With DFT-LDA, we obtain for the Nb_Ti defect in titanium cobalt nickel silicide (TiCo2NiSi5) [P3m1, No. 156] (1/4 substitution) (remark: doubtful: it includes the strain energy of another functional's geometry) a substitution energy of 0.56 eV. Calculations on the Sb_Pd defect in MoSi2-type Ti2Pd [I4/mmm, No. 139] (1/9 substitution) with HSE06 hybrid DFT yield a substitution energy of 0.60 eV. With DFT-LDA, we obtain for the Ti_Sc defect in Mg9LaSc2 intermetallic [C2/m, No. 12] (1/6 substitution) (remark: doubtful: it includes the strain energy of another functional's geometry) a substitution energy of 1.19 eV. Calculations on the F_O defect (4-fold site) in barium scandium oxide (Ba2Sc2O5) [Cm, No. 8] (1/20 substitution) with HSE06 hybrid DFT (remark: doubtful: the cell, or its vacuum, may be too small for this result) yield a substitution energy of 0.46 eV. With r2SCAN meta-GGA, we obtain for the Pd_Cu defect in BaCu2Al3 intermetallic [P6/mmm, No. 191] (1/12 substitution) a substitution energy of -1.18 eV. Calculations on the Si_As defect (site 3 of 5) in In3Al3PAs5 [Pm, No. 6] (1/10 substitution) with GGA-PBEsol yield a substitution energy of 1.44 eV. Calculations on the Au_Pt defect in PtZn3 intermetallic [Pmmn, No. 59] (1/8 substitution) with N12 (remark: doubtful: it includes the strain energy of another functional's geometry) yield a substitution energy of 0.99 eV. Calculations on the C_B defect in barium iridium boride (BaIr2B2) [I4/mmm, No. 139] (1/10 substitution) with SevenNet-0 (machine-learned potential) yield a substitution energy of 1.43 eV. With HSE06 hybrid DFT, we obtain for As substituting for N (site 2 of 3) in In2Ga3N5 [I-4m2] (1 in 25) (remark: doubtful: it includes the strain energy of another functional's geometry) a substitution energy of 1.80 eV. With DFT-LDA, we obtain for the P_S defect (site 4 of 6) in ZrSn4S6Se4 [P3m1, No. 156] (1/18 substitution) (remark: doubtful: it includes the strain energy of another functional's geometry) a substitution energy of 2.10 eV. Calculations on a K atom occupying a Rb lattice site (8-fold site) in Rb3MgH5 [I4/mcm] (1 in 12) with SCAN+rVV10 yield a substitution energy of 0.00 eV. With r2SCAN meta-GGA, we obtain for Au substituting for Co in CoPd2Al3 [P4/mmm] (1 in 4) a substitution energy of 0.51 eV. Calculations on the Ni_Ir defect (site 2 of 2) in TiCrIr6 intermetallic [P-6m2, No. 187] (1/18 substitution) with r²SCAN+rVV10 yield a substitution energy of 0.48 eV. Calculations on the Au_Ag defect in Ca4MgAg intermetallic [P4/mmm, No. 123] (1/4 substitution) with PET-OMat-S (machine-learned potential) yield a substitution energy of -1.04 eV. Calculations on the Sb_Pb defect (site 3 of 4) in ordered PbSe0.25Te0.75 [Pm, No. 6] (1/16 substitution) with PET-OMat-S (machine-learned potential) yield a substitution energy of 1.00 eV. With HSE06 hybrid DFT, we obtain for the Sb_Se defect in α-BiSeO3Cl (1/4 substitution) a substitution energy of 0.26 eV.